Computed values

DFT (PBEsol) run on Li₆NBr₃ (space group Fm-3m, no. 225) (remark: without LO-TO splitting) finished: maximum zone-center phonon frequency (no LO-TO splitting) = 644 cm-1
rSCAN run on lanthanum disilicide (space group P4₁32, no. 213) finished: theoretical E_g = 0.00 eV [measured: LaSi2 (tetragonal, I41/amd): band gap = 0 eV (a metal, no gap)]